Q: What does PET-OMAD-S (machine-learned potential) give for SnAgZr [Pnma, no. 62] (remark: without LO-TO splitting)?
A: The top zone-centre optical mode is 212 cm^-1.

Q: What does PET-MAD-S 1.6 (machine-learned potential) give for AlIn2YSb4 [I4/mmm, no. 139] (remark: without LO-TO splitting)?
A: The top zone-centre optical mode is 246 cm^-1.

Task: estimate the DFT-PBEsol result for CoCuAl2 [Cmme] (remark: without LO-TO splitting).
Answer: top zone-centre optical mode 523 cm^-1

Q: What does PET-MAD-S 1.6 (machine-learned potential) give for BaInTe2F [P4/mmm] (remark: without LO-TO splitting)?
A: The top zone-centre optical mode is 311 cm^-1.

Task: estimate the PET-MAD-S 1.6 (machine-learned potential) result for Mg2CdZnTe4 [Cm] (remark: without LO-TO splitting).
Answer: top zone-centre optical mode 274 cm^-1

Task: estimate the r2SCAN+D3(BJ) result for C4H9Cl2F3O3PSeSb [P21/c] (on the lattice of C4H9Cl2F3O3PSSb) (remark: without LO-TO splitting).
Answer: top zone-centre optical mode 3179 cm^-1

Q: What does DFT-PBEsol give for hexagonal La2O2S (+1.5% biaxial strain in the (0001) plane) (remark: without LO-TO splitting)?
A: The top zone-centre optical mode is 412 cm^-1.

Task: estimate the SevenNet-0 (machine-learned potential) result for CoRuAgCu [Pmm2] (remark: without LO-TO splitting).
Answer: top zone-centre optical mode 217 cm^-1

Task: estimate the MACE-MPA-0 (machine-learned potential) result for Zr5S8 [R-3m, no. 166] (remark: without LO-TO splitting).
Answer: top zone-centre optical mode 359 cm^-1

Q: What does EAM (force field) give for AgCo4Pd [F-43m, no. 216] (remark: without LO-TO splitting)?
A: The top zone-centre optical mode is 412 cm^-1.

Q: What does PET-OMat-S (machine-learned potential) give for InZn2Y2 [P4/mbm, no. 127] (remark: without LO-TO splitting)?
A: The top zone-centre optical mode is 206 cm^-1.

Q: What does PET-OMat-S (machine-learned potential) give for Co5NiGe3 [P6_3/mcm, no. 193] (remark: without LO-TO splitting)?
A: The top zone-centre optical mode is 315 cm^-1.